{"compound": "HfSnS4", "space_group": "P3m1, no. 156", "system": "+1.5% (0001) biaxial strain", "method": "r²SCAN+D3(BJ)", "strain normal to the (0001) plane [%]": -0.862}
{"compound": "Li3AgCl4", "space_group": "R3m, no. 160", "system": "+2% (0001) biaxial strain", "method": "r2SCAN", "strain normal to the (0001) plane [%]": -1.680}
{"compound": "NaInSe2", "space_group": "P-3m1, no. 164", "system": "-2% (0001) biaxial strain", "method": "r2SCAN", "strain normal to the (0001) plane [%]": 0.991}
{"compound": "Ga4AlP2As3", "space_group": "R3m", "system": "+3% biaxial strain in the (0001) plane", "method": "HSE06", "strain normal to the (0001) plane [%]": -1.246}
{"compound": "Ga3Al3TeSe2S3", "space_group": "P31m, no. 157", "system": "+1% (0001) biaxial strain", "method": "r²SCAN+D3(BJ)", "strain normal to the (0001) plane [%]": -0.741}
{"compound": "ordered Sc0.25In0.25Al0.5N", "space_group": "R-3m, no. 166", "system": "-3.6% (0001) biaxial strain", "method": "r2SCAN", "strain normal to the (0001) plane [%]": 1.285}
{"compound": "delafossite silver gallium oxide", "space_group": "R-3m, no. 166", "system": "-2% (0001) biaxial strain", "method": "r2SCAN", "strain normal to the (0001) plane [%]": 0.715}
{"compound": "Al3AsSb2", "space_group": "P3m1", "system": "-0.8% biaxial strain in the (0001) plane", "method": "r2SCAN", "strain normal to the (0001) plane [%]": 0.406}
{"compound": "ordered MgS0.5Se0.5", "space_group": "R-3m, no. 166", "system": "-0.5% (0001) biaxial strain", "method": "r2SCAN", "strain normal to the (0001) plane [%]": 0.256}
{"compound": "ordered In0.5Al0.5P", "space_group": "P3m1, no. 156", "system": "+1.5% (0001) biaxial strain", "method": "r2SCAN", "strain normal to the (0001) plane [%]": -0.699}
{"compound": "manganese", "space_group": "R-3m, no. 166", "system": "-1% (0001) biaxial strain", "method": "r2SCAN", "strain normal to the (0001) plane [%]": 0.621}
{"compound": "B3PAsSb", "space_group": "P3m1, no. 156", "system": "-0.75% (0001) biaxial strain", "method": "r2SCAN", "strain normal to the (0001) plane [%]": 0.173}
{"compound": "SrMgZn2Ge2", "space_group": "P-3m1", "system": "-2.4% biaxial strain in the (0001) plane", "method": "r2SCAN", "strain normal to the (0001) plane [%]": 1.977}
{"compound": "Mg5ZnO6", "space_group": "R32, no. 155", "system": "+1% (0001) biaxial strain", "method": "r2SCAN", "strain normal to the (0001) plane [%]": -0.694}
{"compound": "ordered MoS0.75Se0.25Te", "space_group": "P3m1, no. 156", "system": "+1.6% (0001) biaxial strain", "method": "r²SCAN+rVV10", "strain normal to the (0001) plane [%]": -0.850}
{"compound": "ZnAlAsS", "space_group": "R3m, no. 160", "system": "-1.2% (0001) biaxial strain", "method": "r2SCAN", "strain normal to the (0001) plane [%]": 0.615}